DFT results

Calculations on the (101) face of tetragonal ThNi2P2 (thorium nickel phosphide) (space group P4/nmm) (spin polarisation off) with DFT-r2SCAN yield a WF of 2.88 eV.
Calculations on the (10-10) face of hexagonal MoCoP2 (molybdenum cobalt phosphide) (space group P63/mmc) (spin polarisation off) with DFT-PBEsol yield a WF of 4.96 eV.
With DFT-r2SCAN, we obtain for tetragonal intermetallic Pd3Cd(112) (space group I4/mmm) a WF of 4.81 eV.
Calculations on the (331) face of cubic Sc6Mg2C (scandium magnesium carbide) (space group Fm-3m) with r²SCAN+rVV10 yield a WF of 3.58 eV.
Calculations on the (110) face of tetragonal LaCo8Si5 (lanthanum cobalt silicide) (space group I4/mcm) with DFT-r2SCAN yield a WF of 3.59 eV.
With r²SCAN+rVV10, we obtain for half-Heusler LiGaSn(110) (space group F-43m) a WF of 4.24 eV.
Calculations on the (081) face of orthorhombic YOsB4 (yttrium osmium boride) (space group Pbam) with r²SCAN+rVV10 yield a WF of 4.23 eV.
With DFT-r2SCAN, we obtain for the (201) surface of Zr2AlSi2 (space group P4/mbm) a WF of 4.21 eV.
Calculations on the (001) surface of YAg2 (space group I4/mmm) with r²SCAN+rVV10 yield a WF of 4.42 eV.
Calculations on cubic intermetallic VW3(331) (space group Fm-3m) with DFT-r2SCAN yield a WF of 4.46 eV.
Calculations on the (100) face of monoclinic LiPd3Si2 (lithium palladium silicide) (space group P21/m) with DFT-r2SCAN yield a WF of 3.47 eV.
Calculations on the (21-31) face of rhombohedral Pd15P2 (palladium phosphide) (space group R-3) with r²SCAN+rVV10 yield a WF of 4.94 eV.
Calculations on L12 ScRh3(110) with r²SCAN+rVV10 yield a WF of 4.30 eV.
Calculations on the (10-10) surface of Lu3Pt5 (space group P-62m) with DFT-r2SCAN yield a WF of 4.07 eV.
Calculations on the (20-1) surface of AlHf6N3 (space group P21/m) with DFT-r2SCAN yield a WF of 4.17 eV.
With DFT-r2SCAN, we obtain for orthorhombic intermetallic MnFeGa(100) (space group Pnma) a WF of 4.10 eV.
With DFT-r2SCAN, we obtain for the (210) surface of ScMoSi (space group Pnma) a WF of 4.29 eV.
With DFT-r2SCAN, we obtain for tetragonal intermetallic Th2MgGa2(310) (space group P4/mbm) a WF of 3.59 eV.
Calculations on the (001) face of monoclinic Hf3NiGe3 (hafnium nickel germanide) (space group C2/m) (spin polarisation off) with DFT-PBEsol yield a WF of 4.03 eV.
Calculations on cubic intermetallic Au2TiAl(110) (space group Fm-3m) with r²SCAN+rVV10 yield a WF of 4.69 eV.
Calculations on tetragonal intermetallic Ti4WIr3(100) (space group I4/mmm) with DFT-r2SCAN yield a WF of 4.64 eV.
With r²SCAN+rVV10, we obtain for the (10-12) face of trigonal BaLa2Te3 (barium lanthanum telluride) (space group P-3m1) a WF of 2.55 eV.
With DFT-r2SCAN, we obtain for the (102) face of orthorhombic CdHf2N3 (cadmium hafnium nitride) (space group Pnma) a WF of 2.83 eV.
Calculations on hexagonal intermetallic Y5Pb3(10-10) (space group P63/mcm) with DFT-r2SCAN yield a WF of 4.39 eV.